Task: estimate the LDA result for the (001) surface of epsilon-Ti2N (P42/mnm) (4.5 Å film).
Answer: work function Φ 3.52 eV

Q: What does PBEsol give for a (0001) slab of Sb (thickness t ≈ 15 Å)?
A: The work function Φ is 4.25 eV.

Q: What does PBE give for a (111) film of MnPt3 (about 9 Å thick, with Ta for the outermost Mn)?
A: The work function Φ is 5.44 eV.

Q: What does PBE give for a (0001) slab of Ru (thickness t ≈ 11 Å)?
A: The work function Φ is 4.92 eV.

Task: estimate the PBE result for a (100) slab of petříčekite (CuSe2) (12.4 Å thick layer).
Answer: work function Φ 4.96 eV

Task: estimate the r²SCAN result for MoPAs(010) (Cmc21) (11.6 Å thick layer).
Answer: work function Φ 4.88 eV

Q: What does MS2 give for GeSb(001) (Fm-3m) (11.4 Å thick layer)?
A: The work function Φ is 4.68 eV.

Task: estimate the PW91 result for TiCrSb2(10-10) (P-3m1) (7.0 Å thick layer).
Answer: work function Φ 4.58 eV

Q: What does r²SCAN give for CoCu2(110) (I4/mmm) (5.2 Å thick layer)?
A: The work function Φ is 4.57 eV.

Task: estimate the PBEsol result for Cu3Sn(0001) (P63/mmc) (6.4 Å thick layer).
Answer: work function Φ 4.64 eV

Task: estimate the PBE result for a (001) slab of MnTe2 (about 8 Å thick, with titanium in place of the outermost manganese).
Answer: work function Φ 4.88 eV

Task: estimate the PBEsol result for the (100) surface of VNbO4 (Imm2) (3.9 Å film) (remark: doubtful).
Answer: work function Φ 3.99 eV

Task: estimate the r²SCAN+rVV10 result for Pb2SnSe3(100) (Immm) (6.4 Å thick layer).
Answer: work function Φ 4.34 eV

Task: estimate the PBEsol result for the (0001) surface of TaMo4 (R-3m) (13.7 Å film).
Answer: work function Φ 4.06 eV

Q: What does LDA give for SrMgScCd(110) (P4mm) (7.8 Å thick layer)?
A: The work function Φ is 3.29 eV.

Task: estimate the PW91 result for the (100) surface of ZrPtSi2 (Pmn21) (4.1 Å film).
Answer: work function Φ 4.37 eV